PET-OMat-S (machine-learned potential) predicts that orthorhombic SrAuIn (Pnma) ((001) biaxial strain, ε = +0.75%) has an atomic volume of 27.2 Å3/atom.